First-principles data

PdCr3S6 [R-3, rhombohedral] by r²SCAN -> magnetisation μ_0M 0.14 T, Fermi-level spin polarization -83 %